Simulation summary

PBEsol on HSE06 geometries gives the S-Sn pair (S_O–Sn_Si) in low quartz (SiO2) (charge -1, spin 1/2, about C1 symmetry, nucleus: O with 2 Si at 1.61 Å, 3.33 Å from the atom with the most spin) an isotropic ¹⁷O hyperfine coupling a of -19.2 MHz, an axial ¹⁷O hyperfine coupling b (A∥ = a + 2b) of -1.55 MHz, a quadrupole coupling eQVzz/h of ¹⁷O of -5.16 MHz and a net spin on the atom (in its Voronoi cell) of 0.033 electrons.

r2SCAN meta-GGA predicts that S substituting for Si at the interstitial-type Frank partial in cubic Si (space group Fd-3m, No. 227) (Burgers vector 1/3⟨111⟩, line along ⟨110⟩, fault plane (111), core structure: 5/7 ring, with every atom fourfold, one defect per 15.4 Å of line) has a distance from S to its nearest atom (in the bulk, charge +1) of 2.44 Å, a Löwdin charge of S (in the bulk, charge +1) of -0.08 e and a Hirshfeld moment of S (in the bulk, charge +1) of 0.06 μB.

HSE06 on r2SCAN+rVV10 geometries gives Pca2₁ ZrO2 with an uncompensated oxygen-vacancy concentration of 1.56% of the O sublattice ((111) film at +2% biaxial strain, Zr32O63 cell, lowest unconstrained path found for polarization reversal in 32 formula units) (remark: not checked against measurements; the saddle is unconfirmed; a path that begins at a vacancy wasn't tried) a switching barrier of 22.3 meV per formula unit.

r2SCAN meta-GGA gives an In atom (with a share of the trapped electrons; neighbours O at 2.18, 2.24 and 2.31 Å; nearest metal Ga at 3.09 Å; 2.82 Å from the defect) at interstitial H (charge -1; as a hydroxyl; nearest metals Ga at 2.3 Å, In at 2.4 Å, In at 2.5 Å, In at 2.7 Å and In at 2.8 Å) in amorphous InGaO_x (In/Ga = 2/1) (remark: a learned potential made the glass; it may ionize in a larger cell; metals trap two of the electrons, and in HSE06 such forms are almost never as stable as charge +1) a gain of s electrons in the atom's sphere (relative to the same atom without the defect) of 0.27.